Within HSEsol, Bi4AsTe4I (C2/m) (+3% biaxial strain in the (100) plane, other dimensions held) (remark: doubtful: the step to a band edge, which was taken from another method's bands, may not hold here) is found to have a calculated electronic band gap of 0.0 eV.
Hf2GeO6 (P-3m1) was studied in GW (G0W0 from PBE), where its calculated electronic band gap equals 3.4 eV.
ZrPtS₂Se₂ (P3m1, no. 156) was studied in r2SCAN+D3(BJ) (remark: without LO-TO splitting), where its highest Γ-point phonon frequency equals 328 cm^-1.
Within PET-OMAD-S (machine-learned potential), TiNbGe₂Si₂ (C2, no. 5) is found to have a B_0 of 141 GPa.
L10 PtPd (-0.5% equibiaxial strain in (001)) was studied in PBE, where its electronic density of states near the Fermi level (within about 0.2 eV) equals 1.787 states/eV per atom.
hafnium ditelluride (P-3m1, no. 164) (+1% equibiaxial strain in (0001)) was studied in PBE+D3(BJ) (remark: without LO-TO splitting), where its highest Γ-point phonon frequency equals 182 cm^-1.
Within PBEsol, WTiO₄ (Cmmm, no. 65) (+1% equibiaxial strain in (010)) is found to have a maximum distance from O to its first-shell neighbors of 2.020 angstrom and an out-of-plane strain normal to (010) of -0.421 %.
CoCuAl2 (P4/mmm) (at 7.5 GPa) was studied in LAK, where its electronic density of states near the Fermi level (within about 0.2 eV) equals 0.418 states/eV per atom.
CsCl-type PdIn was studied in PET-OMat-S (machine-learned potential), where its cell volume per atom equals 18 Å³ per atom.
Within EAM (force field), MoCoAl10 (R-3) (+2.4% biaxial strain in the (0001) plane) (remark: doubtful: it relaxed to a cell whose proportions differ from the given one's by over 8%) is found to have a cell volume per atom of 17 Å³ per atom.
ordered GaP₀.₁₂₅As₀.₇₅Sb₀.₁₂₅ (Pmm2, no. 25) was studied in GFN1-xTB (tight binding), where its cell volume per atom equals 24 Å³ per atom.
ordered KTa₀.₅Nb₀.₅O₃ (Pm, no. 6) ((001)-plane biaxial strain: -2.25%, cell clamped out of plane) was studied in PBEsol, where its E_strain equals 18.88 meV/atom and its average in-plane stress (σ_xx + σ_yy)/2 (tensile > 0) equals -11.40 GPa.
Within MACE-MPA-0 (machine-learned potential), In₃As₂Sb (Cm, no. 8) (Cm site ordering, fraction of unlike pairs = 50%) is found to have a cell volume per atom of 32 Å³ per atom.
Within r2SCAN, cesium hexafluorosilicate (Fm-3m, no. 225) (in the Tl₂SiF₆ lattice) (remark: doubtful) is found to have a directionally averaged hole effective mass (harmonic mean) of 6.659 mₑ.
Within r2SCAN, a two-dimensional structure of FeCoO₄ (strained +4% along both in-plane axes) is found to have an electronic density of states near the Fermi level (within about 0.2 eV) of 0.213 states/eV per atom, a near-E_F spin polarization of -99.01 % and a largest on-site spin moment of 2.092 μB.
Within PBE, ZrNiSi₄ (R-3m, no. 166) is found to have a cell volume per atom of 16 Å³ per atom.
Within PBE, MgCdZnO₃ (Cm, no. 8) ((001)-plane biaxial strain: +3%, cell clamped out of plane) is found to have a calculated E_g (direct) of 0.751 eV.
Within PBEsol, HfSi₃O₈ (C222, no. 21) is found to have a calculated electronic band gap of 4.8 eV.
ordered InP₀.₆₂₅As₀.₃₇₅ (Pm, no. 6) (+2.4% [100] uniaxial strain) was studied in PET-OMAD-S (machine-learned potential), where its cell volume per atom equals 27 Å³ per atom.
Within PBE+D3(BJ), ordered W₀.₅Mo₀.₅S₁.₅Se₀.₅ (P3m1, no. 156) (-1.6% equibiaxial strain in (0001)) is found to have a cell volume per atom of 17 Å³ per atom.
wurtzite CuCl (P63mc) was studied in PBEsol, where its energy relative to the rock-salt phase equals -145.9 meV/atom.
NaH2OCl (Cmcm) was studied in MACE-MPA-0+D3(BJ) (machine-learned potential), where its formation energy per atom equals -1.5 eV per atom.
CrTaS4 (P-6m2) was studied in LDA, where its electronic density of states near the Fermi level (within about 0.2 eV) equals 0.429 states/eV per atom.
Within BLYP, magnesium tin nitride (P3m1, no. 156) is found to have a cell volume per atom of 15 Å³ per atom.